Simulation summary

DFT (LDA) gives a (110)-oriented film of B1 N1 (about 9 Å thick, with In for the outermost B) a density of electronic states g(E) within roughly 0.2 eV on either side of the Fermi level of 0.234 states/eV per atom.
DFT (PBEsol) gives the (11-20) facet of rhombohedral Co1 Fe1 Si4 (R-3m, #166) (5.7 Å film) (remark: doubtful) a density of electronic states g(E) within roughly 0.2 eV on either side of the Fermi level of 0.554 states/eV per atom.
revPBE gives the (0001) facet of D019 Ti3In (P63/mmc, #194) (4.7 Å film) a density of electronic states g(E) within roughly 0.2 eV on either side of the Fermi level of 2.195 states/eV per atom.
DFT (PBEsol) predicts that the (110) facet of orthorhombic Cu1 In4 (Ccce, #68) (8.2 Å film) (remark: doubtful) has a density of electronic states g(E) within roughly 0.2 eV on either side of the Fermi level of 0.480 states/eV per atom.